Computed values

Compound  Symmetry  System  Functional  V/N [Å^3/atom]
ordered Si0.5Ge0.5  P6_3mc, No. 186  -0.5% biaxial strain in the (10-10) plane  LDA  20.4
TaHfVN3  P-6, No. 174  -  SevenNet-0 (machine-learned potential)  11.3
Sr3PbO4  Pm-3m, No. 221  -  PBEsol  16.9
Au2Ag3  C2/m, No. 12  -  HSE06  17.6
ordered Si0.5Ge0.25Sn0.25  Fmm2, No. 42  -  LDA  24.8
Sc4Ni3PtSb4  P-43m  -  PBEsol  19.0
SrClI  P4/nmm, No. 129  -  r²SCAN+D3(BJ)  31.3
SbOCl2Br  C2/m, No. 12  -  HSE06+D3(BJ)  23.5